Computed values

Tl substituting for Au at the Σ9 (221)[1-10] symmetric tilt grain boundary in fcc Au, GB coverage: 1 Tl/(0.51 nm²), loading: tension along the GB normal, T: 0 K, lateral lattice: fixed, bicrystal: 76 sites, min. width: 5.8 Å, GB spacing: 13 Å, strain reference: clean bicrystal length by DFT (r2SCAN) (remark: a rearranged structure's, as it gave way in part first, so it may depend much on the loading steps) → maximally elongated Au–Au bond length at maximum stress 4.64 Å, R_void,max at the highest stress, to the nearest nuclear center 2.5 Å, greatest lateral slip between neighboring atoms at the critical strain (peak stress) 1.4 Å